First-principles data

HSE run on Co8MoWTa2 [No. 156] finished: calculated Eg = 0.0 eV
MACE-MPA-0 (machine-learned potential) run on YLaBa8N10 [No. 75] finished: lowest zone-center optical phonon frequency (negative if imaginary) = 49.64 cm⁻¹
GGA-PBEsol run on SrO2 [No. 62], +0.8% biaxial strain in the (001) plane finished: median of the energy distribution of optical transitions = 9.617 eV, elastic strain energy = 0.516 meV/atom, average in-plane stress (tensile positive) = 0.715 GPa
PBEsol+DMFT run on CrAl [Pm-3m] (remark: not the ground state) finished: largest persistent d-electron local moment in the paramagnet = 2.804 μB, largest instantaneous d-shell moment m_inst = 3.216 μB
r²SCAN run on Ca6STeSe4 [No. 12] finished: average distance from the Ca site to its 6 nearest neighbors = 2.993 Å
HSE run on Hf6Zn4InPb [I4/mmm] finished: calculated Eg = 0.0 eV
GGA-PBEsol run on BaPdPb3 [I4mm] finished: atomic volume = 29 A^3/atom
GGA-PBEsol run on MnAgO2 [No. 2] finished: atomic volume = 12 A^3/atom
PET-OMat-S+D3(BJ) (machine-learned potential) run on Al2In4SbAs5 [No. 156] finished: C44 = 21.54 GPa, ν_VRH = 0.308, Vickers hardness (empirical model) = 3.641 GPa, longitudinal wave velocity of the polycrystalline aggregate = 4.140 km/s, transverse acoustic velocity vT in polycrystalline form = 2.180 km/s, elastic-constant Debye temperature TD = 240.3 K
r²SCAN run on PbTi3O7 [P21/m] finished: calculated Eg = 2.3 eV
PBE0 run on Rb2GeBr3Cl2I [No. 1] finished: calculated Eg = 1.7 eV
GGA-PBEsol run on CsFeI2Br [C2/m], spins up-up-down finished: average distance from each atom to its closest neighbor = 2.743 Å
MACE-MPA-0 (machine-learned potential) run on Bi2Te3O10 [No. 15] (remark: doubtful: it relaxed to a cell whose proportions differ from the given one's by over 8%) finished: atomic volume = 18 A^3/atom
BEEF-vdW run on LaZnPS [R-3m] finished: formation energy per atom = -1.2 eV atom⁻¹
r²SCAN run on TaLuS4 [No. 13] finished: formation energy per atom = -1.5 eV atom⁻¹
HSE run on Ga2Te3 [No. 169] finished: formation energy per atom = -0.4 eV atom⁻¹ [experiment: Ga2Te3 (α, F-43m): formation enthalpy -239 kJ/mol]